Calculated properties

At the mBEEF level, orthorhombic Co2PdSiO4 (Fmm2) (biaxially strained by +3% in the (001) plane, cell otherwise fixed) shows a maximum local spin moment of 2.540 μ_B, an E_strained − E_unstrained of 14.32 meV/atom and an avg. in-plane stress (+ = tension) of 7.481 GPa.
At the hybrid DFT (HSE06) level, Sr3NiNb2O9 (P-3m1) shows a maximum local spin moment of 1.724 μ_B.
At the PBE+U level, monoclinic Mn2FeF9 (C2/c) shows a maximum local spin moment of 4.460 μ_B.
According to DFT-PBEsol, rhombohedral MnCr2TiSe6 (R3) has a maximum local spin moment of 3.434 μ_B.
According to DFT (r2SCAN), NpCu4Al8 (I4/mmm) (+1.5% biaxial strain in the (001) plane) (remark: doubtful: the result may have an error that comes from the set-up or the analysis) has a maximum local spin moment of 3.789 μ_B.
According to r²SCAN+D3(BJ), trigonal W2VS4Se2 (P3m1) (collinear AFM, moments changing sign from one (0001) plane to the next) has a maximum local spin moment of 1.024 μ_B.
At the DFT-PBEsol level, tetragonal GdVO4 (I4_1/amd) (uniaxially strained by +1% along [110]) shows a maximum local spin moment of 6.784 μ_B, an E_strained − E_unstrained of 0.196 meV/atom and a uniaxial stress (tension positive) of 0.511 GPa.
According to hybrid DFT (HSE06), orthorhombic CrAs2 (Pnn2) (pressurized to 2.5 GPa) has a maximum local spin moment of 2.941 μ_B.
According to hybrid DFT (HSE06), monoclinic Na2FeGeS4 (C2) (↑↑↓ spin order) has a maximum local spin moment of 3.453 μ_B and a relative energy ΔE (FM start = 0) of -0.914 meV per Fe atom.
According to DFT-PBEsol, GdSBr (P4/nmm) has a maximum local spin moment of 6.761 μ_B.
At the DD-RSH-CAM level, cubic C4H12Br4FeP (F-43m) shows a maximum local spin moment of 4.312 μ_B.
At the TM level, tetragonal Ag2CoI4 (P-42m) (↑↑↓ spin order) shows a maximum local spin moment of 2.390 μ_B and an energy referenced to the solution from a parallel initial spin alignment of -3.733 meV per Co atom.
At the HSE06+D3(BJ) level, monoclinic VPtSe3Te (Cm) (biaxially strained by +3% in the (100) plane, cell otherwise fixed) shows a maximum local spin moment of 1.422 μ_B.
According to hybrid DFT (HSE06), Rb2TlRuF6 (Fm-3m) has a maximum local spin moment of 0.878 μ_B.
At the DFT (LDA) level, rhombohedral CdIrF6 (R-3) (using the HgIrF6 cell parameters) (remark: doubtful: the smearing may have much effect on the result) shows a maximum local spin moment of 0.559 μ_B.
At the HISS level, hexagonal MnSe (P6_3/mmc) (↑↑↓↓) shows a maximum local spin moment of 4.390 μ_B.
According to LDA+U, hexagonal NaPuCO5 (P6_3/mmc) has a maximum local spin moment of 2.350 μ_B.
According to DFT (r2SCAN), orthorhombic SrNiF4 (Cmcm) has a maximum local spin moment of 1.779 μ_B.
According to vdW-DF2, rhombohedral CoHgF2 (R-3m) (↑↑ spin arrangement) has a maximum local spin moment of 2.483 μ_B.
According to hybrid DFT (HSE06), monoclinic LiY2RuO6 (P2_1/c) has a maximum local spin moment of 2.146 μ_B.
According to HISS, rhombohedral HoKSe2 (R-3m) (using the HoTlSe2 cell parameters) has a maximum local spin moment of 4.005 μ_B.
At the hybrid DFT (HSE06) level, monoclinic CuGeF4 (C2/c) (using the MnGeF4 cell parameters) shows a maximum local spin moment of 0.822 μ_B.
According to hybrid DFT (HSE06), Cs2FeBrF6 (I4/mmm) (+2.4% uniaxial strain along [110], other dimensions held) has a maximum local spin moment of 4.323 μ_B, an E_strained − E_unstrained of 0.927 meV/atom and a uniaxial stress (tension positive) of 0.830 GPa.
According to WC, rhombohedral Ba3NiO4 (R-3c) has a maximum local spin moment of 1.249 μ_B.